Computed values

With r2SCAN meta-GGA, we obtain for YMg2Ni2 (space group I4/mmm) a dip position in the reflection spectrum of 480 nm and a reflectance at the dip minimum of 59 %.
Calculations on USc2Ag2Se6 (space group #12) with r2SCAN+rVV10 yield a formation energy of -1.32 eV per atom.
With r2SCAN+rVV10, we obtain for Au2BaSb2 (space group #129) a mean ε2 over 800–2500 nm (interband only, no Drude term) of 21.
Calculations on Zn6RhBa2 (space group #164) with r2SCAN meta-GGA yield a spectral reflectance R(λ) at 450 nm of 56 %, a spectral reflectance R(λ) at 550 nm of 55 %, a spectral reflectance R(λ) at 633 nm of 57 % and a spectral reflectance R(λ) at 650 nm of 58 %.